Computed values

CdS (P63mc) by r2SCAN+rVV10 => CBM effective mass 0.16 m₀; vs experiment: CdS (wurtzite, P63mc): electron mass 0.21 m_e (300 K)
La$_2$CuAu (Pmc2$_1$) by DFT (r2SCAN) => bulk modulus B$_0$ 62 GPa